DFT results

Crystal, Symmetry, System, Functional, Result
W-Ru-Zn compound WRu2Zn, Fm-3m, "neutral zinc on the tungsten site, 32 atoms per supercell", r2SCAN meta-GGA, mean outward relaxation of the nearest neighbours around the defect 0.015 Å; maximum host-atom displacement Δr_max 0.019 Å
A15 V3Ge, Pm-3n, "Rh substituting for Ge, 1 in 8", r2SCAN meta-GGA, DOS near EF (about ±0.4 eV) 1.056 states/eV per atom